Simulation summary

Q: What does PBEsol on HSE06 geometries give for an As_Si-F_i pair in Si-I (charge +1, spin 1/2, about Cs symmetry, nucleus: Si with 4 Si at 2.32 to 2.35 Å, 2.32 Å from the atom with the most spin, mean of 2 alike) (remark: this charge is never the stable one; probably depends on the cell's size)?
A: The net spin on the atom (in its Voronoi cell) is 0.033 electrons.